First-principles data

Q: What does r2SCAN+rVV10 give for RbLi4AsI2 [P4/mmm]?
A: The mean atomic volume is 26.1 Å³ per atom.

Task: estimate the r2SCAN+rVV10 result for ZrTiFeNiSb2 [R3m].
Answer: K_0 143 GPa

Q: What does r2SCAN meta-GGA give for Th3Pt3Sb4 [I-43d]?
A: The r2SCAN electronic dielectric constant is 21.95.

Task: estimate the r2SCAN meta-GGA result for Ca2Pt(OH)2S2 [C2/m].
Answer: calculated lowest direct bandgap 1.90 eV